Computed values

Hf₂Co₃Ge [P6₃/mmc]
functional: MACE-MPA-0 (machine-learned potential)
bulk modulus B: 178 GPa

ScHf₂Zn₉ [C2/m], point defect Cd_{Zn} (site 2 of 3), 1 in 27
functional: GGA-PBEsol
average DOS within approximately ±0.4 eV of the Fermi level: 0.630 states/eV per atom

MnTeMoO6, Cl substituting for O (3-fold site) in a sheet, 1 in 24
functional: HSE
remark: not the ground state
calculated occupied-unoccupied gap: 1.628 eV
cell spin magnetic moment: 21 μ_B
largest local magnetic moment (spin contribution): 4.392 μ_B

Ca₂Ni₃CuSi₂ [P3m1]
functional: HSE12s
average DOS within approximately ±0.2 eV of the Fermi level: 0.415 states/eV per atom